Calculated properties

InGaZnO$_{4}$ (amorphous, low density, 5.24 g/cm³), H atom (neighbours Zn at 1.76 Å (which has 4 O); nearest O at 2.39 and 2.56 Å) with the most spin in its sphere at interstitial H (charge 0; as H on metal; nearest metals Zn at 1.8 Å, Ga at 3.1 Å, Zn at 3.2 Å, In at 3.2 Å and In at 3.3 Å) by LAK on r2SCAN geometries (remark: a learned potential made the glass; this form is never the stable one in HSE06) → A$_{iso}$(¹H) 1043 MHz, weakest principal hyperfine coupling to the hydrogen-1 nucleus 1040 MHz, principal value of A(¹H) with the second-largest magnitude 1044 MHz, ¹H A-tensor principal value (largest by absolute value) 1046 MHz